According to rev-vdW-DF2, the TaI* → Ta* + I* step on Si-terminated TaSi2(10-12) carrying a preadsorbed silicon density of 15.7 per nm² (1.53 nm² cell) (remark: the surface itself rearranges; counts from the reactant's rearranged layer; the top may be too high, as its layer is in a higher form than the reactant's; the layer is metastable) has a Ta-I bond length in the transition state (breaking bond) of 3.92 Å, an abs(ν_imag) at the TS, rigid slab of 19 cm^-1, a net adsorbate charge at the transition state from Bader analysis of 0.37 e and a ZPE difference between transition state and initial state of 0.00 eV.

At the HSE06 level, Ca on Ga's site with added H near the interface of Si3N4 on the polar faces of GaN (3.0 Å into the GaN from interface 1, the Ga face, (0001), of GaN against Si3N4) (remark: one site in one model; its depth differs with its charge) shows a M_tot (spin) for charge state 0 of 0.00 Bohr magnetons.

According to PBEsol, a single Rh adatom at a close-packed step of V(110) (remark: the adatom is metastable, as it's lower once it enters or rearranges the surface) has a ΔE(terrace → step foot) of -0.655 eV.

At the HSE06 level, the complex formed by calcium incorporated on the gallium sublattice and iron incorporated on the gallium sublattice (Ca_Ga–Fe_Ga) in monoclinic gallia (charge -1, spin 5/2, on the Ga site with 6 O at a mean 2.00 Å and the Ga site with 6 O at a mean 2.00 Å, about C1 symmetry, nucleus: O with 2 Ga at 1.83 to 1.97 Å, 1 Fe at 2.07 Å and 1 Ca at 2.31 Å, 2.07 Å from the atom with the most spin) shows a smallest-magnitude principal value of the ¹⁷O hyperfine tensor of -8.43 MHz, a principal component of A(¹⁷O) with the second-largest magnitude of -9.71 MHz, a largest-magnitude principal value of the ¹⁷O hyperfine tensor of -16.2 MHz and a core spin-polarisation contribution to A_iso(¹⁷O) of 2.20 MHz.

At the r2SCAN+rVV10 level, a surface O atom (bonded to 3 Zr, and to Zn of the adsorbate; 1.9 Å below the adsorbate-free surface's top heavy atom) beside the adsorbed product of the step O-H* + ZnEt2 → O-ZnEt* + C2H6 on hydroxylated monoclinic ZrO2(-111), with 2.3 terminal OH, 2.3 bridging OH and 2.3 H2O per nm² (coverage 0.75 per nm²) (remark: the product may have lower forms) shows a min. O-Zr bond distance of 2.10 Å, a length of the longest oxygen–zirconium bond of 2.30 Å and a bond length between surface O and adsorbate Zn of 2.26 Å.

According to r2SCAN with a full core hole, an O atom (neighbours Ga at 1.91 Å (which has 5 O), In at 2.10 Å (5 O), In at 2.12 Å (6 O)) in amorphous In-Ga oxide (In:Ga = 1:1) (defect-free, quenched sample 8, 1 eV broadening, energy scale calibrated to ZnO's measured peak) (remark: such values missed their lab check; a learned potential made the glass) has a photon energy at which the O K-edge absorption cross section first reaches 0.25 Mb of 531.67 eV, a centroid energy of the O K-edge absorption spectrum between 528 and 548 eV of 538.57 eV, an O K-edge XANES peak energy (peak 1 of 4) of 534.0 eV, an energy position of oxygen K-edge XANES peak 2 of 4 of 538.2 eV, an energy of the 3rd of 4 peaks in the O K-edge XAS spectrum of 540.0 eV and a X-ray absorption peak energy E_p (O K edge, 4th of 4 peaks) of 543.7 eV.

According to r2SCAN+rVV10, the etch step (*O)3SiF + H2O(g) → (*O)2SiF(OH) + *OH (H2O breaking the Si-O back bond; biaxially strained by -2%) on single-silanol-terminated (101) surface of α-cristobalite SiO2 with a hydroxyl density of 4.9 nm⁻² (1.57 nm² cell) has a Si-O distance at the transition state (a bond that the reaction forms) of 1.76 Å, a O-H distance at the transition state (a bond that the reaction forms) of 1.34 Å, a scissile O–H bond length in the transition structure of 1.11 Å, a scissile Si–O bond length in the transition structure of 2.07 Å and a lower-bound value of the transition structure's imaginary frequency of 702 cm^-1.

According to r2SCAN molecular dynamics, the recoil ejection of SiCl from the surface of Cl-passivated 2×1 Si(100) surface with each dimer atom capped by a single Cl (kick 50° from the outward normal at a random open azimuth to the group SiCl as a whole, which has 3 Si-Si bonds to the surface and whose Si lies 1.94 Å below the highest atom, 1.18 nm² cell at 0 K, one trajectory after a recoil of 8.587 eV) (remark: may be off, as the trajectory didn't conserve energy well) has a potential energy gain after 589.18 fs of 6.83 eV.

At the r2SCAN on HSE06 geometries level, chromium incorporated on the aluminum sublattice (Cr_Al) in sapphire (aluminium oxide) (charge +2, spin 1/2, about C1 symmetry) shows a sum of Al atomic spin populations of 0.02 electrons, a sum of Cr atomic spin populations of 1.13 electrons and a sum of O atomic spin populations of -0.15 electrons.

At the HSE06 on r2SCAN geometries level, an O atom (bonded to 2 In and 1 Ga at 1.87 to 2.11 Å) in amorphous In-Ga-Zn oxide (In:Ga:Zn = 2:3:1) (defect-free, quenched sample 6) (remark: such values missed their lab check; a learned potential made the glass) shows a C_Q(¹⁷O) of 4.67 MHz.

At the transition-state theory with Eckart tunneling on ωB97M-V//ωB97X-D3(BJ) level, the metathesis reaction SiH2ClCH3 + Al(CH3)3 → SiH2(CH3)2 + Al(CH3)2Cl in the gas phase (remark: not checked against measurements) shows a log₁₀[k_∞(100 °C)/(cm³ molec⁻¹ s⁻¹)] of -26.3, a log₁₀[k_∞(200 °C)/(cm³ molec⁻¹ s⁻¹)] of -23.9, a log₁₀[k_∞(300 °C)/(cm³ molec⁻¹ s⁻¹)] of -22.3 and a log₁₀[k_∞(400 °C)/(cm³ molec⁻¹ s⁻¹)] of -21.2.

At the r2SCAN ΔSCF on r2SCAN+rVV10 geometries level, a C atom (in C12H9Co2O6; bonded to O and Co, and to 3 Ru of the surface; one of 2 alike) of reacted dicobalt hexacarbonyl tert-butylacetylene (split into C12H9Co2O6 (on O and Ru) and H (on Ru)) on O-precovered Ru(0001) (0.25 ML, hcp sites, 2×2) (coverage 0.57 per nm²) (remark: its lab check passed, but had no case like this; other products may be lower) shows a C 1s core-level binding energy relative to E_F (calibrated against one experimental peak) of 285.31 eV.